## Pt2CuGa (space group P4/mmm)
mBEEF results
formation energy: -0.56 eV/atom